Simulation summary

With r2SCAN, we obtain for 99Ru Mössbauer spectroscopy of Sc3RuPt2 (space group P4/mmm) a Ru isomer shift relative to Ru metal of -0.17 mm/s, a Ru quadrupole coupling constant of 0.22 mm/s, a zz component of the Ru electric-field-gradient tensor in its principal axis system of 2.85 ×10²¹ V/m² and an asymmetry parameter of the electric field gradient at Ru of 0.00.
Calculations on RbK2OBr (space group P4/mmm) with r2SCAN+rVV10 yield an average Bader charge of Rb of 0.78 e, an average Bader charge of K of 0.80 e, an average Bader charge of O of -1.52 e and an average Bader charge of Br of -0.85 e.
With r2SCAN, we obtain for Pd2AgAl8 (space group C2/m) a CIE L* of 84, a redness (a*) of -1, a yellowness (b*) of -2 and a C* value in CIELAB color space of 2.
With r2SCAN, we obtain for Gd3Ta2N6 (space group I4/mmm) a Ta–N nearest-neighbor distance of 1.93 Å and a Gd–N nearest-neighbor distance of 2.28 Å.
With r2SCAN, we obtain for Y4O4S3 (space group Amm2) an E(VB) − E(VB−1) of 0.50 eV.
With r2SCAN+rVV10, we obtain for KTl2YCl6 (space group P21/c) an E(VB) − E(VB−1) of 0.00 eV.
With HSE06, we obtain for MnCrN2 (space group I-42d) a calculated direct band gap of 0.93 eV.
Calculations on SrYb2O4 (space group Pnma) with r2SCAN yield an elastic constant C44 of 77.2 GPa, an elastic constant C55 of 66.4 GPa and an elastic constant C66 of 63.7 GPa.